DFT results

GeIrSe in No. 14 (temperature: 300) was studied in self-consistent phonons (a learned potential corrected by r2SCAN+rVV10, on DFT's structure as the potential relaxed it when warm), where its lowest static frequency in the superlattice at 300 K by SCPH in a potential corrected to r2SCAN equals 52 cm⁻¹, its static frequency of the softest mode that doubles the cell at 300 K by SCPH in a potential corrected to r2SCAN equals 52 cm⁻¹, its static frequency of the lowest optical mode at Γ at 300 K by SCPH in a potential corrected to r2SCAN equals 95 cm⁻¹, its anharmonicity σ at 300 K by SCPH in a potential corrected to r2SCAN+rVV10 equals 0.14, its volume at 300 K by SCPH in a potential corrected to r2SCAN equals 18.06 Å³ per atom and its vibrational free energy at 300 K by SCPH in a potential corrected to r2SCAN equals -9.7 meV per atom.
Within self-consistent phonons (a learned potential corrected by r2SCAN+rVV10, on DFT's structure as the potential relaxed it when warm), Sc3Sb2Te in No. 194 (temperature: 300) is found to have a lowest static frequency in the superlattice at 300 K by SCPH in a potential corrected to r2SCAN of 26 cm⁻¹, a static frequency of the softest mode that doubles the cell at 300 K by SCPH in a potential corrected to r2SCAN of 26 cm⁻¹, a static frequency of the lowest optical mode at Γ at 300 K by SCPH in a potential corrected to r2SCAN of 49 cm⁻¹, an anharmonicity σ, with zero-point motion, at 300 K by SCPH in a potential corrected to r2SCAN of 0.19, a volume at 300 K by SCPH in a potential corrected to r2SCAN of 25.49 Å³ per atom and a vibrational free energy at 300 K by SCPH in a potential corrected to r2SCAN of -28.9 meV per atom.
Within self-consistent phonons (a learned potential corrected by r2SCAN+rVV10, on DFT's structure as the potential relaxed it when warm), LiHfPtTl in No. 216 (temperature: 300) is found to have a lowest static frequency in the superlattice at 300 K by SCPH in a potential corrected to r2SCAN of 40 cm⁻¹, a static frequency of the softest mode that doubles the cell at 300 K by SCPH in a potential corrected to r2SCAN of 55 cm⁻¹, a static frequency of the lowest optical mode at Γ at 300 K by SCPH in a potential corrected to r2SCAN of 122 cm⁻¹, a static frequency of the lowest optical mode at Γ, if it's polar, at 300 K by SCPH in a potential corrected to r2SCAN of 122 cm⁻¹, an anharmonicity σ at 300 K by SCPH in a potential corrected to r2SCAN+rVV10 of 0.17 and a volume at 300 K by SCPH in a potential corrected to r2SCAN of 17.28 Å³ per atom.
Tl2PtSiS4 in No. 140 (temperature: 300) was studied in self-consistent phonons (a learned potential corrected by r2SCAN+rVV10, on DFT's structure as the potential relaxed it when warm), where its lowest static frequency in the superlattice at 300 K by SCPH in a potential corrected to r2SCAN equals 14 cm⁻¹, its static frequency of the softest mode that doubles the cell at 300 K by SCPH in a potential corrected to r2SCAN equals 15 cm⁻¹, its static frequency of the lowest optical mode at Γ at 300 K by SCPH in a potential corrected to r2SCAN equals 14 cm⁻¹, its static frequency of the lowest optical mode at Γ, if it's polar, at 300 K by SCPH in a potential corrected to r2SCAN equals 14 cm⁻¹, its anharmonicity σ at 300 K by SCPH in a potential corrected to r2SCAN+rVV10 equals 0.23 and its vibrational free energy at 300 K by SCPH in a potential corrected to r2SCAN equals -29.6 meV per atom.
SrAs in P-62m (temperature: 300) was studied in self-consistent phonons (a learned potential corrected by r2SCAN+rVV10, on DFT's structure as the potential relaxed it when warm), where its lowest static frequency in the superlattice at 300 K by SCPH in a potential corrected to r2SCAN equals 34 cm⁻¹, its static frequency of the softest mode that doubles the cell at 300 K by SCPH in a potential corrected to r2SCAN equals 55 cm⁻¹, its static frequency of the lowest optical mode at Γ at 300 K by SCPH in a potential corrected to r2SCAN equals 88 cm⁻¹, its anharmonicity σ at 300 K by SCPH in a potential corrected to r2SCAN+rVV10 equals 0.20, its volume at 300 K by SCPH in a potential corrected to r2SCAN equals 30.89 Å³ per atom and its vibrational free energy at 300 K by SCPH in a potential corrected to r2SCAN equals -41.9 meV per atom.
Ca2CdBi2 in Pm (temperature: 300) was studied in self-consistent phonons (a learned potential corrected by r2SCAN+rVV10, on DFT's structure as the potential relaxed it when warm), where its lowest static frequency in the superlattice at 300 K by SCPH in a potential corrected to r2SCAN equals 4 cm⁻¹, its static frequency of the softest mode that doubles the cell at 300 K by SCPH in a potential corrected to r2SCAN equals 23 cm⁻¹, its static frequency of the lowest optical mode at Γ at 300 K by SCPH in a potential corrected to r2SCAN equals 4 cm⁻¹, its anharmonicity σ, with zero-point motion, at 300 K by SCPH in a potential corrected to r2SCAN equals 0.26, its volume at 300 K by SCPH in a potential corrected to r2SCAN equals 31.14 Å³ per atom and its vibrational free energy at 300 K by SCPH in a potential corrected to r2SCAN equals -62.6 meV per atom.
Within self-consistent phonons (a learned potential corrected by r2SCAN, on DFT's structure as the potential relaxed it when warm), Li2HfPt2Au in No. 123 (temperature: 300) is found to have a lowest static frequency in the superlattice at 300 K by SCPH in a potential corrected to r2SCAN of 24 cm⁻¹, a static frequency of the softest mode that doubles the cell at 300 K by SCPH in a potential corrected to r2SCAN of 24 cm⁻¹, a static frequency of the lowest optical mode at Γ at 300 K by SCPH in a potential corrected to r2SCAN of 61 cm⁻¹, an anharmonicity σ, with zero-point motion, at 300 K by SCPH in a potential corrected to r2SCAN of 0.22, a volume at 300 K by SCPH in a potential corrected to r2SCAN of 15.80 Å³ per atom and a vibrational free energy at 300 K by SCPH in a potential corrected to r2SCAN of -27.0 meV per atom.